Simulation summary

We ran HSE06 (partly with r²SCAN force constants) + T-matrix and Boltzmann transport on boron at the indium position (B_In) in rhombohedral ZnInGaO4 (indium gallium zinc oxide) (R3m, #160) (ordered structure, neutral defect, B relaxed off-site, resembling an interstitial–vacancy pair, defect concentration 1×10²⁰ cm⁻³, directionally averaged) (remark: the same calculation in r2SCAN missed its lab check; the real, disordered material conducts heat much less well) and found that its 200 K lattice thermal conductivity is 24.8 W/mK, its 400 K lattice thermal conductivity is 12.8 W/mK and its 600 K lattice thermal conductivity is 8.79 W/mK.
We ran r²SCAN+rVV10 on the removal of one surface atom as SiCl4(g) on rearranged form of α-cristobalite SiO2(101) with NH2, after replacing 3.7 NH2 per nm² by Cl (1.63 nm² surface cell) (remark: not checked against measurements; an upper bound; the surface is metastable, as it has a lower form) and found that its energy cost of removal at the easiest site found, with any ligands abstracted from the surface is 13.42 eV.